[PBEsol+SOC] Li2ScRhO4 in No. 10, Co substitutional on Li (Co_Li) (site 2 of 2), 1 in every 8 substituted: net spin moment of the cell = 2.014 μB, largest spin moment on one atom = 2.169 μB, largest orbital moment on one atom, in size = 0.111 μB
[N12] CsLaCdTe3 in No. 63, neutral La monovacancy (V_La), 36 atoms per supercell (remark: doubtful: the moment doesn't fit the electron count, so bands are partly filled on this k-mesh): net spin moment of the cell = 0.503 μB, largest spin moment on one atom = 0.052 μB
[r²SCAN+D3(BJ)-ATM] GaTaO4 in No. 30, neutral Ga monovacancy (V_Ga), 24 atoms per supercell: net spin moment of the cell = 3 μB, largest spin moment on one atom = 0.705 μB
[GGA-PBEsol] ordered Mg0.5Cd0.5S in No. 160, neutral Cd monovacancy (V_Cd) (site 1 of 2), 32 atoms per supercell (remark: doubtful: the moment doesn't fit the electron count, so bands are partly filled on this k-mesh): net spin moment of the cell = 0.938 μB, largest spin moment on one atom = 0.228 μB
[PBEsol+SOC] BeTe in F-43m, Pd substituting for Be, 1 in 27 (remark: doubtful: the moment doesn't fit the electron count, so bands are partly filled on this k-mesh): net spin moment of the cell = 0.629 μB, largest spin moment on one atom = 0.151 μB, largest orbital moment on one atom, in size = 0.058 μB
[r²SCAN+rVV10] K2ZrF6 in No. 15, neutral interstitial K (K_i), 54 atoms per supercell: net spin moment of the cell = 1 μB, largest spin moment on one atom = 0.371 μB
[GGA-PBEsol] scheelite-type LuVO4, Dy substitutional on Lu (Dy_Lu), 1 in every 4 substituted: net spin moment of the cell = 5 μB, largest spin moment on one atom = 4.873 μB
[r²SCAN] K3H2F in No. 71, Se substitutional on F (Se_F), 1 in every 5 substituted: net spin moment of the cell = 1 μB, largest spin moment on one atom = 0.652 μB
[GGA-PBEsol] NaHSe in No. 40, P substitutional on Se (P_Se), 1 in every 16 substituted: net spin moment of the cell = 1 μB
[GGA-PBEsol] CuC3NH4I, neutral N monovacancy (V_N) in a sheet, 40 atoms per supercell (remark: doubtful: the moment doesn't fit the electron count, so bands are partly filled on this k-mesh): net spin moment of the cell = 0.776 μB, largest spin moment on one atom = 0.088 μB
[r²SCAN+rVV10] Sb2Se2Te in No. 166, Nb substitutional on Sb (Nb_Sb), 1 in every 14 substituted: net spin moment of the cell = 2 μB, largest spin moment on one atom = 1.232 μB
[MGGAC] Ba2TiSnO6 in Fm-3m, V substituting for Sn, 1 in 4: net spin moment of the cell = 1.001 μB, largest spin moment on one atom = 0.949 μB
[LDA] MnBi2Se4 in No. 141, neutral H interstitial defect (H_i), 28 atoms per supercell: net spin moment of the cell = 1 μB, largest spin moment on one atom = 4.418 μB
[LDA] LiOsCl6 in No. 12, neutral Cl on the Li site (Cl_Li), 32 atoms per supercell: net spin moment of the cell = 0.000 μB, largest spin moment on one atom = 1.494 μB
[r²SCAN+D3(BJ)-ATM] chalcopyrite CuInTe2, Zr substitutional on Cu (Zr_Cu), 1 in every 8 substituted (remark: doubtful: the moment doesn't fit the electron count, so bands are partly filled on this k-mesh): net spin moment of the cell = 1.501 μB, largest spin moment on one atom = 0.800 μB
[HSE06] MgCd2SSe2 in No. 156, Bi substitutional on Se (Bi_Se) (next to 3 Cd and 3 Mg), 1 in every 18 substituted (remark: doubtful): net spin moment of the cell = 1 μB